HSE06 hybrid DFT run on orthorhombic SiSe2 (Ibam) finished: electronic permittivity = 4.70, refractive index = 2.17, birefringence = 0.442, reflectance below the gap = 0.136, electronic polarisability = 11.1 Å³ per formula unit
HSE06 hybrid DFT run on monoclinic Ti6Rb2O13 (No. 12) finished: electronic permittivity = 4.41, refractive index = 2.10, birefringence = 0.197, reflectance below the gap = 0.126, electronic polarisability = 34.7 Å³ per formula unit
HSE06 hybrid DFT run on monoclinic RhAgF5 (No. 15) finished: electronic permittivity = 5.00, refractive index = 2.24, birefringence = 0.991, reflectance below the gap = 0.146, electronic polarisability = 13.8 Å³ per formula unit
HSE06 hybrid DFT run on monoclinic AsSe2 (No. 12) finished: electronic permittivity = 15.2, refractive index = 3.89, birefringence = 1.801, reflectance below the gap = 0.350, electronic polarisability = 14.7 Å³ per formula unit